trigonal BiAlV (P3112)
functional: SevenNet-0 (machine-learned potential)
shear modulus (Hill average): 9.53 GPa
Young's modulus (Hill average): 27.27 GPa
elastic constant C11: 75.25 GPa
elastic constant C12: 50.67 GPa
elastic constant C13: 59.56 GPa
elastic constant C33: 123.7 GPa

Mg3ZnSe4 (R-3m), neutral Zn vacancy, 32-atom cell, from the pure elements
functional: GGA-PBEsol
defect formation energy: 2.39 eV

orthorhombic In2SiGeO7 (Imma)
functional: r²SCAN
energy of formation: -2.12 eV/atom

monoclinic Al6Co2RhRu3 (P2/m)
functional: MACE-MPA-0 (machine-learned potential)
volume: 13.0 Å³/atom